Ca3Lu4O9 in R32 / r2SCAN / hole effective mass m$_{h}$* harmonically averaged over directions 1.123 m₀
MgPb$_{3}$S$_{2}$Se$_{2}$ in R3m / LDA (remark: doubtful: the gap is so narrow that the bands may be inverted) / hole effective mass m$_{h}$* harmonically averaged over directions 0.161 m₀
MgGa2SnN4 in Pmm2 / TASK (remark: doubtful) / hole effective mass m$_{h}$* harmonically averaged over directions 1.216 m₀
YAgSe$_{2}$ in P3m1 / r2SCAN / hole effective mass m$_{h}$* harmonically averaged over directions 0.497 m₀
Na$_{3}$Nb$_{2}$BiO$_{9}$ in P$\bar{3}$m1 / PBEsol (remark: doubtful) / hole effective mass m$_{h}$* harmonically averaged over directions 1.531 m₀
TlTaF6 in R-3m / PBEsol / hole effective mass m$_{h}$* harmonically averaged over directions 1.372 m₀ / arithmetic mean of the Voigt and Reuss shear moduli 6.26 GPa / E$_{VRH}$ 16.72 GPa / elastic modulus C$_{11}$ 31.49 GPa / elastic modulus C$_{12}$ 17.10 GPa
Lu$_{2}$WO$_{6}$ in I$\bar{4}$2m / rev-vdW-DF2+U (remark: doubtful) / hole effective mass m$_{h}$* harmonically averaged over directions 1.993 m₀
lithium radium lead selenide Li2RaPbSe4 in I-42m / rVV10 / hole effective mass m$_{h}$* harmonically averaged over directions 0.773 m₀
Mg$_{2}$Cd$_{3}$S$_{2}$Te$_{3}$ in Imm2 / HLE17 / hole effective mass m$_{h}$* harmonically averaged over directions 0.657 m₀
Ag$_{3}$AlGa$_{2}$S$_{6}$ in P31m / MGGAC / hole effective mass m$_{h}$* harmonically averaged over directions 0.701 m₀
CsRb$_{3}$Au$_{2}$HCl in Pm / LMBJ (remark: doubtful) / hole effective mass m$_{h}$* harmonically averaged over directions 1.753 m₀
YInSbAsO$_{8}$ in I$\bar{4}$m2 / PBEsol / hole effective mass m$_{h}$* harmonically averaged over directions 1.819 m₀ / arithmetic mean of the Voigt and Reuss shear moduli 51.64 GPa / E$_{VRH}$ 138.0 GPa / elastic modulus C$_{11}$ 229.2 GPa / elastic modulus C$_{12}$ 62.67 GPa
Cs$_{2}$SrCaBr$_{6}$ in Fm$\bar{3}$m / BEEF-vdW (remark: doubtful) / hole effective mass m$_{h}$* harmonically averaged over directions 1.759 m₀
Li$_{2}$GeSeTe in P2$_{1}$/m / vdW-DF-cx / hole effective mass m$_{h}$* harmonically averaged over directions 0.768 m₀
calcium gold nitride Ca2AuN in R3m / PBEsol / hole effective mass m$_{h}$* harmonically averaged over directions 2.818 m₀ / arithmetic mean of the Voigt and Reuss shear moduli 31.36 GPa / E$_{VRH}$ 80.51 GPa / elastic modulus C$_{11}$ 101.6 GPa / elastic modulus C$_{12}$ 43.23 GPa
InGa$_{4}$P$_{2}$As$_{3}$ in R3m / TASK / hole effective mass m$_{h}$* harmonically averaged over directions 0.190 m₀